4H-SiC (P63mc, no. 186), defect pair of the F interstitial and a C self-interstitial (F_{i}–C_{i}), in its lowest form at each charge / DFT-r2SCAN (remark: the spin is unsure; not checked against measurements) / transition level ε(-/2-) measured from the VBM 2.14 eV / pressure coefficient of the (-1/-2) transition level relative to the valence band maximum 4 meV/GPa / d[EC − ε(-1/-2)]/dP -1 meV/GPa
(101) face of alpha-cristobalite SiO2 carrying 4.9 hydroxyls per square nanometre as single silanols, Br atom (bonded to Ta; Br-Ta 2.48 Å; one of 4 alike) of intact adsorbed TaBr5, coverage 0.61 per nm² / r²SCAN+rVV10 / perpendicular height above the outermost heavy atom of the adsorbate-free substrate 1.5 Å